DFT results

MgRu6As2P2 (Amm2), +2% biaxial strain in the (001) plane, other dimensions held / PET-MAD-S 1.6 (machine-learned potential) / energy relative to the unstrained cell: 15.21 meV/atom / mean in-plane stress, positive in tension: 8.121 GPa
ferroelectric orthorhombic HfO2, +2% uniaxial strain along [100], other dimensions held / PET-MAD-S 1.6 (machine-learned potential) / energy relative to the unstrained cell: 4.599 meV/atom / uniaxial stress, positive in tension: 6.263 GPa
Si11C (Cm), +4.5% shear strain between [010] and [001] / MEAM (force field) / energy relative to the unstrained cell: 6.415 meV/atom / shear stress: 2.522 GPa
Ba2ZrTiO6 (Fm-3m), -3.6% uniaxial strain along [001], other dimensions held / SevenNet-0+D3(BJ) (machine-learned potential) / energy relative to the unstrained cell: 18.47 meV/atom / uniaxial stress, positive in tension: -12.59 GPa
beta-LiAl, +1.5% biaxial strain in the (001) plane, other dimensions held / SevenNet-l3i5 (machine-learned potential) / energy relative to the unstrained cell: 1.972 meV/atom / mean in-plane stress, positive in tension: 1.275 GPa
SrHfBi2Sb4 (P4/mmm), +1% biaxial strain in the (001) plane / PBE (remark: doubtful: it includes the strain energy of another functional's geometry) / energy relative to the unstrained cell: -0.989 meV/atom
NaNbO3 (R3m), +0.75% biaxial strain in the (0001) plane / PW91 / energy relative to the unstrained cell: 1.190 meV/atom / mean in-plane stress, positive in tension: 1.965 GPa
CoNi3Si8 (Pmmm), +2.25% shear strain between [001] and [100] / GFN1-xTB (tight binding) / energy relative to the unstrained cell: -0.034 meV/atom / shear stress: 0.024 GPa
C (Fd-3m), +1% biaxial strain in the (111) plane / r²SCAN+D3(BJ) / energy relative to the unstrained cell: 4.093 meV/atom / mean in-plane stress, positive in tension: 12.44 GPa
In2Ga2AlP5 (Cm), +1% biaxial strain in the (010) plane / PET-OMat-S (machine-learned potential) / energy relative to the unstrained cell: 2.155 meV/atom / mean in-plane stress, positive in tension: 1.468 GPa
cubic GaN, -2.4% biaxial strain in the (001) plane / LDA / energy relative to the unstrained cell: 11.32 meV/atom / mean in-plane stress, positive in tension: -7.029 GPa
ordered Zn0.5Hg0.5S (P-4m2), +1.5% uniaxial strain along [100], other dimensions held / Stillinger-Weber (force field) / energy relative to the unstrained cell: 1.931 meV/atom / uniaxial stress, positive in tension: 1.834 GPa
CoNiAu2Sn4 (C2/m), -1.5% biaxial strain in the (001) plane / SevenNet-l3i5 (machine-learned potential) / energy relative to the unstrained cell: 2.581 meV/atom / mean in-plane stress, positive in tension: -1.383 GPa
ordered Hg0.5Zn0.5Se (P3m1), +1% biaxial strain in the (0001) plane / PBE / energy relative to the unstrained cell: 1.095 meV/atom / mean in-plane stress, positive in tension: 0.816 GPa
Sc2In2AlN5 (I4mm), +1.6% uniaxial strain along [001] / PET-OMat-S (machine-learned potential) / energy relative to the unstrained cell: 1.532 meV/atom / uniaxial stress, positive in tension: 2.552 GPa
TiSi2O6 (C2), -1.6% biaxial strain in the (001) plane / rigid-ion Morse (force field) / energy relative to the unstrained cell: 1.568 meV/atom / mean in-plane stress, positive in tension: -1.140 GPa